Calculated properties

crystal  functional  remark  calculated optical band gap Eg from the Tauc plot [eV]  index of refraction at 633 nm
amorphous SnO2–SiO2–In2O3 (50.9 mol% SnO2, 33.5 mol% SiO2, 15.6 mol% In2O3)  r²SCAN with HSE06's shift  a learned potential made the glass  2.99  1.896